First-principles data

Crystal, Symmetry, Functional, Hole mass (harmonic mean over directions) [m_e]
Na4SiCN4, C2/m, TASK, 2.631